Computed values

Calculations on mobile electrons in monoclinic Ba₄Bi₃SbO₁₂ (#12) with r2SCAN+SOC (remark: The undoped crystal's own electrons and holes change the coefficient by 10 μV/K or more up to 10¹⁸ per cm³ at 900 K, and the second set's often at heavier doping and lower temperature too. Those values hang on the gap, and on giving electrons and holes the same relaxation time. r2SCAN usually makes a gap too narrow. HSE06 gives these bands a gap of 1.33 eV) yield a S at carrier concentration 1e+18 cm⁻³ and T = 600 K of -563 μV/K, a S at carrier concentration 1e+19 cm⁻³ and T = 600 K of -370 μV/K, a S at carrier concentration 1e+20 cm⁻³ and T = 600 K of -200 μV/K and a S at carrier concentration 1e+21 cm⁻³ and T = 600 K of -66 μV/K.
Calculations on holes in monoclinic Sr₆SeS₅ (#12) with HSE06+SOC yield a S at carrier concentration 1e+18 cm⁻³ and T = 600 K of 633 μV/K, a S at carrier concentration 1e+19 cm⁻³ and T = 600 K of 435 μV/K, a S at carrier concentration 1e+20 cm⁻³ and T = 600 K of 246 μV/K and a S at carrier concentration 1e+21 cm⁻³ and T = 600 K of 106 μV/K.
With HSE06+SOC, we obtain for electrons in C8H16Au2N8Zn (C2/m) a S at carrier concentration 1e+18 cm⁻³ and T = 600 K of -626 μV/K, a S at carrier concentration 1e+19 cm⁻³ and T = 600 K of -428 μV/K, a S at carrier concentration 1e+20 cm⁻³ and T = 600 K of -231 μV/K and a S at carrier concentration 1e+21 cm⁻³ and T = 600 K of -34 μV/K.
Calculations on holes in Cd4TeSe3 (Pmm2) with r2SCAN+SOC (remark: The undoped crystal's own electrons and holes change the coefficient by 10 μV/K or more up to 10¹⁸ per cm³ at 900 K, and the second set's often at heavier doping and lower temperature too. Those values hang on the gap, and on giving electrons and holes the same relaxation time. r2SCAN usually makes a gap too narrow. HSE06 gives these bands a gap of 1.16 eV) yield a S at carrier concentration 1e+18 cm⁻³ and T = 600 K of 573 μV/K, a S at carrier concentration 1e+19 cm⁻³ and T = 600 K of 377 μV/K, a S at carrier concentration 1e+20 cm⁻³ and T = 600 K of 195 μV/K and a S at carrier concentration 1e+21 cm⁻³ and T = 600 K of 61 μV/K.
With HSE06+SOC, we obtain for mobile electrons in monoclinic C₁₂H₁₈BaN₈O₁₀ (#5) (remark: The electrons are so heavy that they may hop rather than move in bands, which the calculation assumes) a S at carrier concentration 1e+18 cm⁻³ and T = 600 K of -760 μV/K, a S at carrier concentration 1e+19 cm⁻³ and T = 600 K of -561 μV/K, a S at carrier concentration 1e+20 cm⁻³ and T = 600 K of -362 μV/K and a S at carrier concentration 1e+21 cm⁻³ and T = 600 K of -161 μV/K.
With r2SCAN+SOC, we obtain for holes in orthorhombic CaTiN₂ (#59) (remark: The undoped crystal's own electrons and holes change the coefficient by 10 μV/K or more up to 10¹⁸ per cm³ at 900 K, and the second set's often at heavier doping and lower temperature too. Those values hang on the gap, and on giving electrons and holes the same relaxation time. r2SCAN usually makes a gap too narrow. HSE06 gives these bands a gap of 1.84 eV) a S at carrier concentration 1e+18 cm⁻³ and T = 600 K of 597 μV/K, a S at carrier concentration 1e+19 cm⁻³ and T = 600 K of 401 μV/K, a S at carrier concentration 1e+20 cm⁻³ and T = 600 K of 222 μV/K and a S at carrier concentration 1e+21 cm⁻³ and T = 600 K of 86 μV/K.
Calculations on mobile electrons in rhombohedral Zr₂Al₄C₅ (#166) with r2SCAN+SOC (remark: The undoped crystal's own electrons and holes change the coefficient by 10 μV/K or more up to 10²¹ per cm³ at 300 K, up to 10²¹ at 600 K and up to 10²¹ at 900 K, and the second set's often at heavier doping and lower temperature too. Those values hang on the overlap, and on giving electrons and holes the same relaxation time. r2SCAN can close a real gap. HSE06 gives these bands no gap) yield a S at carrier concentration 1e+18 cm⁻³ and T = 600 K of -5 μV/K, a S at carrier concentration 1e+19 cm⁻³ and T = 600 K of -5 μV/K, a S at carrier concentration 1e+20 cm⁻³ and T = 600 K of -5 μV/K and a S at carrier concentration 1e+21 cm⁻³ and T = 600 K of -7 μV/K.
Calculations on mobile electrons in tetragonal Cu₂GaBS₄ (#82) with HSE06+SOC yield a S at carrier concentration 1e+18 cm⁻³ and T = 600 K of -582 μV/K, a S at carrier concentration 1e+19 cm⁻³ and T = 600 K of -388 μV/K, a S at carrier concentration 1e+20 cm⁻³ and T = 600 K of -222 μV/K and a S at carrier concentration 1e+21 cm⁻³ and T = 600 K of -101 μV/K.
Calculations on holes in Sb2Te5 (C2/m) with HSE06+SOC yield a S at carrier concentration 1e+18 cm⁻³ and T = 600 K of 394 μV/K, a S at carrier concentration 1e+19 cm⁻³ and T = 600 K of 322 μV/K, a S at carrier concentration 1e+20 cm⁻³ and T = 600 K of 149 μV/K and a S at carrier concentration 1e+21 cm⁻³ and T = 600 K of 40 μV/K.
With r2SCAN+SOC, we obtain for holes in orthorhombic Ag₂S (#19) (remark: The undoped crystal's own electrons and holes change the coefficient by 10 μV/K or more up to 10²⁰ per cm³ at 300 K, up to 10²⁰ at 600 K and up to 10²⁰ at 900 K, and the second set's often at heavier doping and lower temperature too. Those values, of which some even have their sign reversed, hang on the overlap, and on giving electrons and holes the same relaxation time. r2SCAN can close a real gap. HSE06 gives these bands a gap of 0.11 eV) a S at carrier concentration 1e+18 cm⁻³ and T = 600 K of -52 μV/K, a S at carrier concentration 1e+19 cm⁻³ and T = 600 K of -40 μV/K, a S at carrier concentration 1e+20 cm⁻³ and T = 600 K of 80 μV/K and a S at carrier concentration 1e+21 cm⁻³ and T = 600 K of 95 μV/K.
Calculations on holes in orthorhombic OsB₂ with r2SCAN+SOC (remark: The undoped crystal's own electrons and holes change the coefficient by 10 μV/K or more up to 10²¹ per cm³ at 300 K, up to 10²¹ at 600 K and up to 10²¹ at 900 K, and the second set's often at heavier doping and lower temperature too. Those values, of which some even have their sign reversed, hang on the overlap, and on giving electrons and holes the same relaxation time. r2SCAN can close a real gap. HSE06 gives these bands no gap) yield a S at carrier concentration 1e+18 cm⁻³ and T = 600 K of -4 μV/K, a S at carrier concentration 1e+19 cm⁻³ and T = 600 K of -4 μV/K, a S at carrier concentration 1e+20 cm⁻³ and T = 600 K of -4 μV/K and a S at carrier concentration 1e+21 cm⁻³ and T = 600 K of -3 μV/K.
Calculations on electrons in CsKNa2Li12Si4O16 (I4/m) with HSE06+SOC yield a S at carrier concentration 1e+18 cm⁻³ and T = 600 K of -502 μV/K, a S at carrier concentration 1e+19 cm⁻³ and T = 600 K of -306 μV/K and a S at carrier concentration 1e+20 cm⁻³ and T = 600 K of -130 μV/K.